gaseous GaMe(NH2)2, name: diamido(methyl)gallium
functional: ωB97X-D3(BJ)
ZPE: 2.347 eV

gaseous W(PF3)2⁻, doublet, anion of: bis(trifluorophosphine)tungsten
functional: ωB97X-D3(BJ)
ZPE: 0.551 eV

gaseous Mo(NtBu)2(NMe2)2, name: bis(tert-butylimido)bis(dimethylamido)molybdenum
functional: ωB97X-D3(BJ)
ZPE: 11.417 eV

gaseous Y(vinyl)Cl2⁺, doublet, rearranged, cation of: dichloro(vinyl)yttrium
functional: ωB97X-D3(BJ)
ZPE: 1.114 eV
lowest vibrational frequency in the harmonic approximation: 35 cm^-1
highest normal-mode frequency (harmonic): 3196 cm^-1

gaseous RhH(CO)3⁻, doublet, anion of: tricarbonylhydridorhodium
functional: ωB97X-D3(BJ)
ZPE: 0.807 eV
lowest vibrational frequency in the harmonic approximation: 55 cm^-1
highest normal-mode frequency (harmonic): 2059 cm^-1

gaseous NbF2Cl⁺, doublet, cation of: chlorodifluoroniobium
functional: ωB97X-D3(BJ)
ZPE: 0.154 eV

gaseous Cr(acac), name: (acetylacetonato)chromium
functional: ωB97X-D3(BJ)
ZPE: 3.063 eV

gaseous ReOBr, name: bromooxorhenium
functional: ωB97X-D3(BJ)
ZPE: 0.094 eV

gaseous InCl3(CO), name: carbonyltrichloroindium
functional: ωB97X-D3(BJ)
ZPE: 0.275 eV
lowest vibrational frequency in the harmonic approximation: 42 cm^-1
highest normal-mode frequency (harmonic): 2311 cm^-1

gaseous GeF3Cl, name: chlorotrifluorogermane
functional: ωB97X-D3(BJ)
ZPE: 0.241 eV
lowest vibrational frequency in the harmonic approximation: 170 cm^-1
highest normal-mode frequency (harmonic): 782 cm^-1

gaseous HNCO⁻, doublet, anion of: isocyanic acid
functional: ωB97X-D3(BJ)
remark: the ion is at best metastable
ZPE: 0.555 eV

gaseous SnH(OMe)2⁺, singlet, cation of: hydridodimethoxotin
functional: ωB97X-D3(BJ)
ZPE: 2.472 eV

gaseous Cu(acac)(PH3), name: (acetylacetonato)(phosphine)copper
functional: ωB97X-D3(BJ)
ZPE: 3.825 eV

gaseous POCl2⁻, singlet, anion of: dichlorooxophosphorus
functional: ωB97X-D3(BJ)
ZPE: 0.168 eV

gaseous MoCl4(NEtMe)⁺, singlet, cation of: tetrachloro(ethylmethylamido)molybdenum
functional: ωB97X-D3(BJ)
remark: the ion is at best metastable
ZPE: 3.197 eV

gaseous Mo(C6H6), name: (benzene)molybdenum
functional: ωB97X-D3(BJ)
ZPE: 2.776 eV